MgZrAu$_{4}$ [C2/m] by r2SCAN meta-GGA -> abs(C$_{Q}$) for Zr 13.9 MHz, max. NQR freq. (Zr) 3.92 MHz
HfTiMn$_{2}$ [P4/mmm] by r2SCAN meta-GGA -> abs(C$_{Q}$) for Ti 3.30 MHz, max. NQR freq. (Ti) 0.706 MHz, electric field gradient V$_{zz}$ at Mn -1.46 ×10²¹ V/m², (V$_{xx}$ − V$_{yy}$)/V$_{zz}$ at the Mn site 0.66, abs(C$_{Q}$) for Mn 11.6 MHz, max. NQR freq. (Mn) 3.26 MHz